First-principles data

According to r²SCAN+rVV10, YSbTe (P4/nmm) has a stiffness coefficient c11 of 121 GPa, a stiffness coefficient c12 of 61.6 GPa, a stiffness coefficient c13 of 32.1 GPa, a stiffness coefficient c33 of 115 GPa, a stiffness coefficient c44 of 18.6 GPa and a stiffness coefficient c66 of 71.7 GPa.
At the r²SCAN level, PtNi2V (I-4m2, #119) shows a stiffness coefficient c11 of 327 GPa, a stiffness coefficient c12 of 208 GPa, a stiffness coefficient c13 of 187 GPa, a stiffness coefficient c33 of 331 GPa, a stiffness coefficient c44 of 136 GPa and a stiffness coefficient c66 of 175 GPa.
According to r²SCAN+rVV10, AgCd2GaSe2S2 (Cm) has a stiffness coefficient c11 of 75.0 GPa, a stiffness coefficient c12 of 35.2 GPa, a stiffness coefficient c13 of 43.7 GPa, a stiffness coefficient c22 of 73.8 GPa, a stiffness coefficient c23 of 44.9 GPa and a stiffness coefficient c33 of 77.0 GPa.
At the r²SCAN level, FeLa2N2 (I4/mmm, #139) shows a stiffness coefficient c11 of 184 GPa, a stiffness coefficient c12 of 79.3 GPa, a stiffness coefficient c13 of 66.6 GPa, a stiffness coefficient c33 of 231 GPa, a stiffness coefficient c44 of 55.8 GPa and a stiffness coefficient c66 of 77.3 GPa.